Q: What does r2SCAN+rVV10 give for the band of the bend of GeH bonded to Ge and two Si (4 modes per cell) at the reacting site after the step H* + H* → H2(g) (with one atom from each of two neighbouring top atoms that aren't dimerised (GeH-H and GeH-H); each site atom also has an outer H) on Si(001)-(2×1) surface covered with adsorbed hydrogen (2.4 nm² per periodic cell) (remark: the product may have lower forms)?
A: The harmonic frequency ω of the band's lowest-frequency mode is 540 cm^-1 and the max. harmonic freq. in the band is 575 cm^-1.

Q: What does r2SCAN+rVV10 give for the band of the O-H stretch of hydrogen-bonded OH bonded to Si (3 modes per cell) at the reacting site before the step O-H* + SiMe3(NMe2) → O-SiMe3* + HNMe2 on 4H-SiC(0001):OH (1 OH per top Si) (1.0 nm² per periodic cell) (remark: an idealized termination)?
A: The harmonic frequency ω of the band's lowest-frequency mode is 3644 cm^-1 and the max. harmonic freq. in the band is 3657 cm^-1.